formula	space group	case	method	remark	k (589 nm)
YLuN2	P-3m1	at 4 GPa	HSE06	doubtful	0.956
orthorhombic silicon disulfide	Ibam	-4.5% biaxial strain in the (010) plane	RS-DDH	-	0.000